Simulation summary

At the DFT-r2SCAN level, the (20$\bar{3}$) face of NaCaNd$_3$GeS$_4$ in No. 8 (remark: may be polar) shows a surface energy of 0.58 J/m2.
At the revTPSS level, GaAl in No. 129 shows a density of 4.82 g/cm³ and a states at Fermi level of 0.38 per eV per atom.